Calculations on Ti₂CoIn in C2/m with PBEsol yield a softest optical mode frequency at q = 0 (negative if unstable) of 63.46 cm⁻¹.
With BEEF-vdW, we obtain for SnSi₃ in P1 a median optical transition energy of 2.542 eV.
With LDA, we obtain for the (10-10) surface of Ga2AlAs3 in P31m (12.0 Å film) (remark: doubtful: it includes the strain energy of another functional's geometry) an E_surf of 0.77 J/m².
Calculations on Rb3AuSn4 in Pmmn with LDA yield a calculated electronic band gap of 0.68 eV.
Calculations on the Rb₂LiIrH₆ (11-20) surface in P-3m1 (slab thickness = 5.9 Å) with PBEsol yield a valence band maximum below the vacuum level of 3.89 eV.
With HSE06, we obtain for a titanium-for-bismuth substitution in Bi₂Si₃O₉ in P6₃/m (1-in-4 replacement) a unit-cell edge length a of 6.764 Å, a c-axis length of 9.613 Å, a ⟨d⟩ from the doped site to its 3 NNs of 1.900 Å and a lattice volume change on a per-atom basis of -2.857 %.
Calculations on Sc₂Zr₃Ni₂ in C2/m with PET-OMat-S (machine-learned potential) yield a mean atomic volume of 19.8 Å³/atom.
Calculations on the La₂Sc₂Ge₂N (100) surface in I4/mmm (slab thickness = 8.7 Å) with PET-OMat-S (machine-learned potential) yield an E_surf of 1.06 J/m².
With MACE-MPA-0+D3(BJ) (machine-learned potential), we obtain for Mg3Sc2SiO8 in Cm a mean atomic volume of 11.0 Å³/atom.
Calculations on the Rh₄Co (11-20) surface in R-3m (slab thickness = 6.6 Å) with r2SCAN yield an E_surf of 2.43 J/m².
Calculations on a neutral P interstitial in In7N2PAs4 in Imm2 (28-atom cell) with GAM yield a calculated ε(lowest unoccupied) − ε(highest occupied) of 0.000 eV.
With PBEsol, we obtain for B₅P₂AsSb₂ in R3m a static dielectric constant of 10.9.
Calculations on RbK₂P in Fm-3m with r2SCAN yield a unit-cell edge length a of 7.986 Å.
With r2SCAN+SOC, we obtain for HfSi2 in C2/c a near-Fermi-level density of states (DOS, window half-width ≈ 0.4 eV) of 0.243 states/eV per atom.
With MACE-MPA-0+D3(BJ) (machine-learned potential), we obtain for TlCdSbBr₆ in P312 a bulk modulus B0 of 23 GPa.
Calculations on Cr3Au5 in Cmmm with r2SCAN+rVV10 (remark: not the ground state) yield a magnetic moment of 1.60 μB per atom.
With PBEsol, we obtain for the Ca₄InSb (101) surface in P4/mmm (slab thickness = 4.3 Å) an electron affinity (EA) of 2.31 eV.
With PBEsol, we obtain for a lanthanum-for-scandium substitution in orthorhombic perovskite ScAlO₃ (1-in-8 replacement) an energy of substitution of 1.20 eV.
With rVV10, we obtain for the (101) surface of MgSc4Zr in P4/mmm (12.4 Å film) a workfunction of 3.48 eV.
With PBEsol, we obtain for Ba₂SrLu₂O₅Te in I4/mmm a mean atomic volume of 19.3 Å³/atom.
With r2SCAN, we obtain for a neutral vacancy on the potassium sublattice in Rb₃KAu₂Sb₂ in Pm (32-atom host supercell) (remark: doubtful: the moment doesn't fit the electron count, so bands are partly filled on this k-mesh) a net magnetic moment of the simulation cell (spin only) of 0.725 Bohr magnetons and a largest atomic spin magnetic moment of 0.087 Bohr magnetons.
With r2SCAN+rVV10, we obtain for a strontium-for-cesium substitution in Cs₂RuCl₆ in Fm-3m (1-in-8 replacement) (remark: doubtful: the cells may be in different spin or electronic states, so their differences needn't come from the stated change) a largest atomic spin magnetic moment of 1.333 Bohr magnetons.
With r2SCAN, we obtain for a neutral zirconium interstitial in Zr₂Cu₂GeSiP₂ in P-4m2 (32-atom host supercell) a maximum atomic displacement in the host lattice of 0.415 Å.
Calculations on In substituting for Pd in SrPdZnGe2 in I-4m2 (1 in 5) with WC (remark: doubtful: it includes the strain energy of another functional's geometry) yield an energy of substitution of 1.24 eV.
Calculations on Pd₈Cu in I4/mmm with PET-OMat-S (machine-learned potential) yield a C44 of 68.56 GPa, a Poisson's ratio (Hill) of 0.381, a longitudinal sound velocity vl (polycrystalline) of 4.332 km s⁻¹, a transverse elastic wave velocity in the polycrystal of 1.897 km s⁻¹ and a θD^el of 258.8 K.
Calculations on a 2D form of AlSCl in P3m1 (3 ML) with HSE06+D3 (remark: doubtful) yield an electron affinity (EA) of 6.99 eV.
Calculations on Ti₅WCo₄ in P4/mmm with r2SCAN yield a unit-cell edge length a of 3.030 Å, a c-axis length of 14.72 Å, a density of 8.100 g/cm3, an average nearest-neighbour interatomic distance of 2.581 Å and a closest atom–atom distance of 2.539 Å.
Calculations on Be6SeS5 in P31m with PET-OMat-S+D3(BJ) (machine-learned potential) yield a Hill-averaged shear modulus GH of 19.93 GPa, a Hill-averaged Young's modulus of 50.96 GPa, a highest Gamma-point phonon wavenumber of the calculated cell of 633.7 cm⁻¹, an alloy formation enthalpy from the P-3m1 parent compounds BeSe and BeS of 2.833 meV/atom and a Poisson's ratio (Hill) of 0.278.
With r2SCAN, we obtain for the RhPdNiAl (110) surface in F-43m (slab thickness = 6.3 Å) a near-Fermi-level density of states (DOS, window half-width ≈ 0.2 eV) of 0.542 states/eV per atom, a spin polarization near the Fermi level of -43.50 % and a largest atomic spin magnetic moment of 0.944 Bohr magnetons.
With vdW-DF, we obtain for a neutral vacancy on the copper sublattice (9-fold site) in Sr₅Cu₃ in Fmmm (Cu-rich environment, 32 atoms per supercell) (remark: doubtful: it includes the strain energy of another functional's geometry) a formation energy E_f of 0.93 eV.
With PET-MAD-S 1.6 (machine-learned potential), we obtain for a neutral vacancy on the copper sublattice (site 1 of 3) in Sr₂Cu₄GaSn₃ in P-4m2 (30-atom simulation cell, with respect to the elemental phases) a formation energy E_f of 0.45 eV.
With PBEsol, we obtain for a neutral scandium-on-zinc antisite defect in ScCuZnAl in F-43m (32-atom host supercell) a near-Fermi-level density of states (DOS, window half-width ≈ 0.4 eV) of 0.398 states/eV per atom.